Sn4ZnS5 in I4/mmm, #139 was studied in BLYP (remark: without LO-TO splitting), where its highest optical phonon frequency at Γ equals 334 1/cm.

MnGeSb2TeSe4 in Cm, #8 was studied in DFT (PBE), where its magnetic moment per atom equals 0.55 μB per atom.